According to r²SCAN+rVV10, the In3Se2Te2 (4 0 -1) surface (space group C2/m) has a surface energy of 0.36 J/m². At the DFT-r2SCAN level, the Au2Hg7Nb2Pb5S4 (0001) surface (space group P3m1) (another cut) shows a surface energy of 0.19 J/m². According to DFT-r2SCAN, the AlIr2Zr (1 0 1) surface (space group P4/mmm) has a surface energy of 2.01 J/m². According to DFT-r2SCAN, the AlCu3Ho3Si2 (1 0 1) surface (space group Pnma) has a surface energy of 1.22 J/m². According to DFT-r2SCAN, the CrSiZr (1 1 1) surface (space group P4/nmm) has a surface energy of 1.85 J/m². According to DFT-r2SCAN, the Ga3PtRu2 (1 0 0) surface (space group Cmmm) has a surface energy of 1.78 J/m². According to DFT-r2SCAN, the (301) surface of Sc2InGa2 (space group P4/mbm) has a surface energy of 1.25 J/m². At the DFT-r2SCAN level, the BeHg3S4 (0 0 1) surface (space group I-42m) shows a surface energy of 0.29 J/m². At the DFT-r2SCAN level, the Cd7Cu16PtS24Si8Te8 (0 0 1) surface (space group Cm) (remark: may be polar) shows a surface energy of 0.42 J/m². At the DFT-r2SCAN level, the (11-23) surface of ScTi2Tc4 (space group R-3m) shows a surface energy of 2.77 J/m². At the r²SCAN+rVV10 level, the As4BeHgSi2 (1 1 0) surface (space group I-4) shows a surface energy of 0.85 J/m². According to DFT-r2SCAN, the IrMn3 (20-21) surface (space group P63/mmc) has a surface energy of 1.95 J/m².